{"formula": "Hf3Rh2PdAl3", "sg": "P-62m", "case": "-2% biaxial strain in the (0001) plane", "xc": "DFT-r2SCAN", "density of states N(E) averaged over approximately EF ± 0.2 eV [states/eV per atom]": 0.431, "average of the two in-plane principal stresses (tension taken as positive) [GPa]": -3.256}
{"formula": "Ag7Cu intermetallic", "sg": "Fm-3m", "xc": "DFT-r2SCAN", "formation energy [eV atom⁻¹]": 0.05}
{"formula": "barium scandium oxide Ba2Sc2O5", "sg": "P4/mmm", "case": "under 3 GPa pressure", "xc": "MS2", "remark": "doubtful", "directional harmonic mean hole mass ⟨1/mh*⟩⁻¹ [m_e]": 1.118}
{"formula": "C16H10HgN4O2", "sg": "P-1", "case": "under 4.5 GPa pressure", "xc": "r2SCAN+D3(BJ)", "electron effective mass m* [m_e]": 0.61}
{"formula": "Ir3RhAl4 intermetallic", "sg": "P2/m", "xc": "LDA (VWN)", "theoretical band-gap energy [eV]": 0.00}
{"formula": "indium titanium tin nitride In3TiSn2N2", "sg": "P3m1", "xc": "DFT-PBEsol", "formation energy [eV atom⁻¹]": -0.17}
{"formula": "Li2PbSn intermetallic", "sg": "F-43m", "xc": "SevenNet-0 (machine-learned potential)", "formation energy [eV atom⁻¹]": -0.23}
{"formula": "zirconium nickel silver silicide ZrNiAgSi2", "sg": "I-4m2", "xc": "DFT-PBEsol", "density of states N(E) averaged over approximately EF ± 0.2 eV [states/eV per atom]": 0.327, "polycrystalline shear modulus in the Voigt-Reuss-Hill approximation [GPa]": 70.04, "VRH Young's modulus [GPa]": 183.6, "elastic tensor component C11 [GPa]": 221.8, "elastic tensor component C12 [GPa]": 121.7, "elastic tensor component C13 [GPa]": 126.8}